Calculated properties

According to r2SCAN, the (001) surface of Nb6Mo5Rh in Immm (20.3 Å film) has a mean distance to the nearest neighbour of 2.743 Å, a distance between the film's outermost nuclei of 18.09 Å and a shortest distance between two atoms of 2.695 Å.
According to MACE-MPA-0 (machine-learned potential), the point defect Lu_{Mg} in ilmenite-type MgGeO3 in R-3, rhombohedral (on 1 of 8 sublattice sites) has a substitution energy of -1.61 eV.
According to r2SCAN, the point defect Ga_{Al} in MgZr6Al in P4/mmm, tetragonal (on 1 of 4 sublattice sites) has a substitution energy of -0.12 eV.
At the r2SCAN level, a neutral Pd vacancy (11-fold site) in Pd5SnSe in P4/mmm (28-atom cell, from the pure elements) shows a defect formation energy of 0.41 eV.
According to r2SCAN, Cu3AgCd2Ge2Se4Te4 in P1, triclinic has an energy of mixing from Ag2CdGeSe2Te2 and Cu2CdGeSe2Te2 in the C2 structure of 3.249 meV/atom.
At the rMS-RPBEl level, the (11-20) surface of BaZn2Al in R3m (8.7 Å film) (remark: doubtful) shows a density of states within about 0.2 eV of the Fermi level of 0.452 states/eV per atom.
According to HSE06, Mg2Pt in I4/mcm has a theoretical band gap of 0.00 eV.
At the r2SCAN level, the point defect Mn_{Ga} in β-GaS (on 1 of 16 sublattice sites) (remark: doubtful: it includes the strain energy of another functional's geometry) shows a substitution energy of 0.67 eV.
According to HSEsol+SOC, the point defect O_{i}^0 in Na2AgSbCl6 in R3, rhombohedral (40-atom supercell) (remark: doubtful: the step to a band edge, which was taken from another method's bands, may not hold here) has a theoretical widest gap near the Fermi level of 3.196 eV and a theoretical gap between filled and empty levels of 3.196 eV.
According to HSE06, Ag8Cu(0001) in R-3, rhombohedral (20.8 Å slab) (remark: doubtful: it includes the strain energy of another functional's geometry) has a surface energy of 0.76 J/m².
At the HSE06 level, Ba2SrCaSeS3 in Pm, monoclinic (remark: doubtful) shows a mean electron mass of 0.43 electron masses.
According to HSE12s, the point defect Te_{I} in TlBr2I in P63/mmc, hexagonal (on 1 of 8 sublattice sites) has a net spin moment of the cell of 1 μB and a largest spin moment on one atom of 0.632 μB.
At the PBEsol level, a (110)-oriented slab of Fe3PtNi2 (thickness t ≈ 7 Å (ordered-cell indices), W substitution at the outermost Fe sites) shows a mean distance to the nearest neighbour of 2.441 Å, a height between the outermost atoms of 5.800 Å and a distance from a replaced site to the nearest atom of the rest of the film of 2.477 Å.
According to PBEsol, the point defect Pt_{Ni} (next to 4 Fe, 4 Mn and 4 Ni) in Mn2Fe2Ni3 in I4mm, tetragonal (with 6.67% platinum) (remark: doubtful) has a density of states within about 0.4 eV of the Fermi level of 1.209 states/eV per atom, a spin polarisation near the Fermi level of 6.07 %, a net spin moment of the cell of 23.74 μB and a largest spin moment on one atom of 2.491 μB.
According to LDA, Cs6AgAuO2 in P-6m2, hexagonal has a theoretical band gap of 1.38 eV.
According to r2SCAN, the point defect V_{Sb}^0 in Ag2MnSbSe4 in Pmn21, orthorhombic (32-atom supercell) has a density of states within about 0.4 eV of the Fermi level of 0.383 states/eV per atom, a spin polarisation near the Fermi level of 53.14 %, a net spin moment of the cell of 15.46 μB and a largest spin moment on one atom of 4.200 μB.